Mg2Hf2Sc (I4/mmm) was studied in v2-sregTM (remark: doubtful), where its N(E) within ~0.2 eV of EF equals 0.920 states/eV per atom.
Within SOGGA, Mg2Cd5O7 (Imm2) (remark: doubtful: it includes the strain energy of another functional's geometry) is found to have an E_f of -1.42 eV atom⁻¹.
Within PET-MAD-S 1.6 (machine-learned potential), Nb4MoGe3 (I4/mcm) is found to have a lowest Γ-point phonon frequency excluding acoustic modes (imaginary reported as negative) of 101.1 cm-1.
Pd5Mg (C2/m) was studied in PBEsol, where its N(E) within ~0.2 eV of EF equals 1.227 states/eV per atom.
Within LDA, ordered Pb3ZnTe0.5S0.5Se3 (I4mm) (remark: doubtful: it includes the strain energy of another functional's geometry) is found to have an E_f of -0.42 eV atom⁻¹.
FeNi2Ga (I4/mmm) (on the lattice of FePt2Ga) was studied in PBEsol, where its ⟨dNN⟩ equals 2.675 Å and its Ni-site bond length averaged over the 12 nearest neighbours equals 2.703 Å.
AgInSn (C2/m) (-2% uniaxial strain along [001]) was studied in r2SCAN, where its atomic volume equals 24.7 Å3/atom.
Within LDA, Te2O2SeS (Pm) (+2% biaxial strain in the (001) plane, other dimensions held) is found to have a calculated VBM–CBM gap of 1.25 eV.
Ga4SiC4 (P6_3mc) (+0.75% biaxial strain in the (0001) plane) was studied in r2SCAN, where its directional harmonic mean hole mass ⟨1/mh*⟩⁻¹ equals 0.472 m_0 and its average in-plane normal stress (+ tensile, − compressive) equals 3.325 GPa.
Within mBEEF, ordered SnSe0.75Te0.25 (Cmmm) (+1.2% biaxial strain in the (010) plane) is found to have a calculated VBM–CBM gap of 0.00 eV.
CdAl4Sb4Se (R3m) was studied in HSE06, where its calculated VBM–CBM gap equals 1.52 eV.
Within PBEsol, ZrTaNi2Si4 (P4mm) is found to have a net spin moment of 0.02 Bohr magnetons per atom.
Within HSE06, RuRhCo2Al4 (I4/mmm) is found to have an atomic volume of 12.2 Å3/atom.
MnFe4Pt4Ni (P4mm) was studied in PBEsol (remark: doubtful), where its RI at 589 nm equals 3.298 and its imaginary refractive index (589 nm) equals 4.260.
Within HSE06, Ti3HfCN3 (P4/mmm) (+3% uniaxial strain along [110]) is found to have a calculated VBM–CBM gap of 0.00 eV.
Within M06-SX, Ca3PbSn2O9 (P-3m1) is found to have a calculated VBM–CBM gap of 2.91 eV.